Calculated properties

Ca2Pd9Bi in P4/mmm; r²SCAN; mean interband ε2 from 800 to 2500 nm 35
Sb₄Te₂S in R3̄m, antimony-121 Mössbauer spectra; r2SCAN+rVV10; mean isomer shift against InSb -4.70 mm/s